r2SCAN gives orthorhombic CaIrAl2 (Cmcm, No. 63) a ρλ product along the least favorable axis of 54.0 ×10⁻¹⁶ Ω m².

r²SCAN+U gives tetragonal SrFeAlO4 (I-4, No. 82) an elastic constant C16 of -9.0 GPa.

r2SCAN gives Sm2Al3Ge4 (Cmce) a per-atom electron population of the occupied Sm(5d) states of 2.2, a centre of gravity of the occupied Sm 5d states with respect to the Fermi energy of -3.26 eV, a per-atom electron population of the occupied Al(3p) states of 1.9, a centre of gravity of the occupied Al 3p states with respect to the Fermi energy of -5.17 eV, a per-atom electron population of the occupied Ge(4s) states of 1.3 and a centre of gravity of the occupied Ge 4s states with respect to the Fermi energy of -8.87 eV.

r2SCAN predicts that orthorhombic Sr2Au2Ge3 (Cmcm, No. 63) has an intraband plasma frequency of 3.44 eV, a root-mean-square Fermi velocity of 6.16 ×10⁵ m/s, a product of resistivity and mean free path of 26.8 ×10⁻¹⁶ Ω m², a smallest intraband plasma frequency of 2.64 eV, a maximum plasma frequency of 4.40 eV and a ρλ along the most favorable axis of 16.5 ×10⁻¹⁶ Ω m².

HSE06 gives monoclinic AuBO3 (P2_1/c, No. 14) a calculated VBM–CBM gap of 2.69 eV.

r²SCAN+U+rVV10 gives trigonal InCrVCl6 (P312, No. 149) a valence-band hole effective mass within the ab plane of 3.6 m₀ and a hole effective mass along the c axis of 0.82 m₀.

r2SCAN gives tetragonal Ca2Rh3ZnGe4 (P-4m2, No. 115) an unscreened Drude plasma energy of 4.62 eV, a minimum unscreened plasma energy over polarizations of 3.39 eV, a lowest plasmon energy of 14.98 eV, a plasmonic quality factor −ε1/ε2 at 633 nm of 0.91, a solar absorptance of an opaque sample of 33 % and a daylight transmission at 10 nm thickness of 42 %.

HSE06 predicts that triclinic C10H22MnN4O16P4 (P-1, No. 2) has a largest sphere-integrated Mn moment magnitude of 4.26 μB.

r²SCAN+rVV10 predicts that orthorhombic Rb2P3 (Fmmm, No. 69) has an energy separation between the two highest valence bands of 0.73 eV.

r²SCAN+rVV10 predicts that monoclinic C9H3Cl2NO2S (C2/c, No. 15) has an abs(CQ) for S of 29.1 MHz and a highest S NQR frequency of 15.7 MHz.

r2SCAN gives hexagonal YPd3Zn2 (P6_3/mmc, No. 194) a shear modulus G of 35.0 GPa, a Young's modulus of elasticity of 95.8 GPa, a Poisson's ratio (μ) of 0.37, a ρ of 8.84 g/cm³, a modulus of hydrostatic compression of 119 GPa and a universal anisotropy of 0.12.

r2SCAN gives monoclinic SrS4O13 (C2/c, No. 15) a dNN(S–O) of 1.42 Å and a dNN(Sr–O) of 2.55 Å.